{"compound": "Nb2Fe7", "space_group": "Fmmm", "method": "r²SCAN", "net magnetic moment μ [μB/atom]": 1.54}
{"compound": "Cu2CoGaSe4", "space_group": "I-42m, tetragonal", "method": "HSE06", "net magnetic moment μ [μB/atom]": 0.25}
{"compound": "Ru3Ir3Co", "space_group": "Cm, monoclinic", "system": "parallel (FM) spin order", "method": "BLYP", "net magnetic moment μ [μB/atom]": 0.26}
{"compound": "Cu3TeO3F3", "space_group": "R3, rhombohedral", "method": "r²SCAN+rVV10", "net magnetic moment μ [μB/atom]": 0.20}